Calculated properties

Crystal	Space group	System	Functional	Electron affinity (EA) [eV]
Ag2HgSI2	Cmc21	(100) surface, 6.8 Å film	r2SCAN meta-GGA	4.1
In3Ga2PSb4	R3m	(11-20) surface, 8.8 Å film	r2SCAN meta-GGA	3.9
Ba₂SrS₃	P-3m1	(10-10) facet, 3.8 Å film	AM05	1.3
Cs₂TeCl₄Br₂	I4/mmm	(100) facet, 3.8 Å film	GGA-PBEsol	3.5